We ran r2SCAN meta-GGA on Mg2Si (space group Pnma) (at 4 GPa) and found that its density of states N(E) averaged over approximately E_F ± 0.4 eV is 0.154 states/eV per atom. We ran HSE12s on CrHfCN (space group Fdd2) and found that its calculated band gap E_g is 0.00 eV. When C2H6N10O2 (space group P-1) (at 4 GPa) is calculated with PET-OMat-S+D3(BJ) (machine-learned potential) (remark: without LO-TO splitting), the ω_max(Γ) is 3050 cm⁻¹. When BeHg3Te4 (space group P-4m2) is calculated with DFT (PBEsol), the calculated band gap E_g is 0.00 eV.